HSE06 gives C on Si's site with added H near the interface of nitrided SiO2 on 4H-SiC(11-20) (2.3 Å into the 4H-SiC from interface 1) (remark: one site in one model; not checked against measurements) a dissociation energy to interstitial H 6.8 Å inside the 4H-SiC, Fermi level at the bottom of the 4H-SiC conduction band of 1.81 eV.